Calculated properties

PET-OMAD-S (machine-learned potential) predicts that cubic K4BrF3 (Pm-3m) (remark: doubtful: the cell and its end members may not have kept one structure) has a KF–KBr mixing energy (Fm-3m endmembers as reference) of 158.5 meV per atom.